Task: estimate the HSE06 result for a Sn atom occupying a Ga lattice site in wurtzite gallium mononitride (remark: further charges may be stable).
Answer: transition level above valence band (+1/0) 3.17 eV

Task: estimate the HSE06 result for a S-on-Sb antisite defect in RhS₃Sb (Pnma, #62) (remark: further charges may be stable).
Answer: transition level above valence band (+1/-1) 0.09 eV and transition level below conduction band (+1/-1) 1.15 eV